First-principles data

Calculations on gaseous Ag(O2CH) (name: (formato)silver) with B2GP-PLYP-D3(BJ)//ωB97X-D3(BJ) (remark: not checked against measurements) yield a vertical ionization energy of 9.73 eV, an adiabatic ionization energy of 9.33 eV, a vertical electron affinity of 1.17 eV, an adiabatic electron affinity of 1.36 eV and an anion vertical detachment energy of 1.63 eV.

Calculations on gaseous TiCl3(OH) (name: trichloro(hydroxo)titanium) with CCSD(T)//ωB97X-D3(BJ) (remark: not checked against measurements) yield a vertical ionization energy of 11.54 eV, an adiabatic ionization energy of 11.03 eV and a vertical electron affinity of 1.66 eV.

Calculations on gaseous TaF2 (name: tantalum difluoride) with B2GP-PLYP-D3(BJ)//ωB97X-D3(BJ) (remark: not checked against measurements; a ground state's spin is unsure) yield a vertical ionization energy of 8.41 eV, an adiabatic ionization energy of 8.04 eV, a vertical electron affinity of 1.38 eV, an adiabatic electron affinity of 1.39 eV and an anion vertical detachment energy of 1.44 eV.

With ωB97M-V//ωB97X-D3(BJ), we obtain for gaseous PdCp(allyl) (name: (allyl)(cyclopentadienyl)palladium) (remark: not checked against measurements) a vertical ionization energy of 7.17 eV, an adiabatic ionization energy of 6.90 eV, an adiabatic electron affinity (the anion is rearranged) of 0.50 eV and an anion vertical detachment energy (the anion is rearranged) of 1.43 eV.